hydroxylated monoclinic HfO2(-111), with 2.3 terminal OH and 2.3 bridging OH per nm², then modified (OH replaced by Cl: 3.1 per nm²), recoil ejection of Cl from the surface, kick along the outward normal to the Cl atom, which has 2 Cl-Hf bonds to the surface and lies 0.28 Å below the highest atom, 1.31 nm² cell at 0 K, one trajectory after a recoil of 6.889 eV by r2SCAN molecular dynamics (remark: the fragment may still share charge with the slab where its flight was stopped) → pull-back force on Cl at 80.75 fs 0.46 eV/Å
initially bare Cu(100), then modified (added Cl: 3.9 per nm²), recoil ejection of Cl from the surface, kick along the outward normal to the Cl atom, which has 4 Cl-Cu bonds to the surface and is outermost, 1.01 nm² cell at 0 K, one trajectory after a recoil of 3.758 eV by r2SCAN molecular dynamics (remark: the fragment may still share charge with the slab where its flight was stopped) → pull-back force on Cl at 13.26 fs 1.58 eV/Å, pull-back force on Cl at 24.61 fs 1.60 eV/Å, pull-back force on Cl at 40.57 fs 1.28 eV/Å, pull-back force on Cl at 60.02 fs 0.85 eV/Å, pull-back force on Cl at 79.22 fs 0.43 eV/Å